[DFT-PBEsol] HfFe4Zr (space group F-43m), on the lattice of HfFe4Pd: C44 = 94.53 GPa, maximum site-projected spin moment = 1.546 μ_B, ν_VRH = 0.322, polycrystalline longitudinal elastic wave velocity vl = 5.301 km/s, S-wave velocity of the polycrystalline material = 2.718 km/s, elastic Debye temperature θD = 387.1 K